compound & system & method & remark & initial-state O 1s binding-energy shift (relative to its element's mean in the defect-free film) [eV] & initial-state O 1s binding-energy shift (relative to the same atom without the defect) [eV] \\
\hline
amorphous InGaZnO₄ & O atom (bonded to 1 In, 1 Ga and 1 Zn; 3.92 Å from the defect) at interstitial H (charge -1; as H on metal; nearest metals Zn at 1.7 Å, Zn at 1.7 Å, Zn at 2.6 Å, Zn at 2.8 Å and Zn at 3.3 Å) & r2SCAN & not checked against measurements; a learned potential made the glass; usually not the lowest form at this charge; includes a lasting rearrangement of the glass; without the cell's charged background, about 0.2 eV higher per unit of positive charge; with the core hole its sign may differ & 0.10 & 0.21 \\
amorphous oxide with a metal composition of In:Ga:Zn = 1:1:2 & O atom (bonded to 3 In and 1 Ga; 3.31 Å from the defect) at an O vacancy holding two H (charge +2; as one H on metal and a hydroxyl; the missing O was bonded to 3 In and 1 Zn; nearest metals Zn at 1.9 Å, In at 2.0 Å, In at 2.3 Å, In at 2.9 Å and Zn at 3.7 Å) & r2SCAN & not checked against measurements; a learned potential made the glass; without the cell's charged background, about 0.2 eV higher per unit of positive charge; with the core hole its sign may differ & 0.62 & -0.09 \\
amorphous In-Ga oxide (In:Ga = 1:1) & O atom (bonded to 2 In and 1 Ga; 3.17 Å from the defect) at interstitial H (charge -1; as H on metal; nearest metals In at 1.7 Å, In at 2.0 Å, Ga at 3.2 Å, Ga at 3.5 Å and In at 3.5 Å) & r2SCAN & not checked against measurements; a learned potential made the glass; usually not the lowest form at this charge; includes a lasting rearrangement of the glass; without the cell's charged background, about 0.2 eV higher per unit of positive charge; with the core hole its sign may differ & -0.41 & 0.04 \\
amorphous oxide with a metal composition of In:Ga:Zn = 10:1:1 & O atom (bonded to 3 In; 3.44 Å from the defect) at interstitial H (charge +1; as a hydroxyl; nearest metals Ga at 2.4 Å, In at 2.6 Å, In at 2.9 Å, In at 3.1 Å and In at 3.3 Å) & r2SCAN & not checked against measurements; a learned potential made the glass; includes a lasting rearrangement of the glass; without the cell's charged background, about 0.2 eV higher per unit of positive charge; with the core hole its sign may differ & -0.10 & -0.02 \\
amorphous oxide with a metal composition of In:Ga:Zn = 4:2:3 & O atom (bonded to 3 In and 1 Ga; 2.79 Å from the defect) at an O vacancy (charge +2; the missing O was bonded to 3 In and 1 Ga; nearest metals In at 2.0 Å, In at 2.4 Å, In at 2.7 Å, Ga at 2.9 Å and In at 3.2 Å) & r2SCAN & not checked against measurements; a learned potential made the glass; without the cell's charged background, about 0.2 eV higher per unit of positive charge; with the core hole its sign may differ & 0.46 & 0.34 \\
amorphous oxide with a metal composition of In:Ga:Zn = 3:1:1 & O atom (bonded to 3 In; 3.33 Å from the defect) at interstitial H (charge -1; as H on metal; nearest metals Zn at 1.7 Å, In at 1.9 Å, In at 3.0 Å, In at 3.3 Å and Ga at 3.4 Å) & r2SCAN & not checked against measurements; a learned potential made the glass; usually not the lowest form at this charge; without the cell's charged background, about 0.2 eV higher per unit of positive charge; with the core hole its sign may differ & -0.71 & -0.33 \\
amorphous oxide with a metal composition of In:Ga:Zn = 1:3:2 & O atom (bonded to 1 In and 2 Ga; 1.63 Å from the defect) at an O vacancy holding two H (charge +2; as one H on metal and a hydroxyl; the missing O was bonded to 2 In and 1 Ga; nearest metals Ga at 1.9 Å, In at 2.1 Å, In at 2.2 Å, Ga at 3.2 Å and Ga at 3.2 Å) & r2SCAN & not checked against measurements; a learned potential made the glass; without the cell's charged background, about 0.2 eV higher per unit of positive charge; with the core hole its sign may differ & 0.77 & 0.65 \\
amorphous oxide with a metal composition of In:Ga:Zn = 1:1:4 & O atom (bonded to 1 In and 2 Zn; to 1 In and 3 Zn without the defect; 2.44 Å from the defect) at an O vacancy (charge 0; the missing O was bonded to 1 Ga and 3 Zn; nearest metals Zn at 1.5 Å, Ga at 1.6 Å, Zn at 2.2 Å, Zn at 2.6 Å and Zn at 2.8 Å) & r2SCAN & not checked against measurements; a learned potential made the glass; includes a lasting rearrangement of the glass; with the core hole its sign may differ & -0.46 & -0.04 \\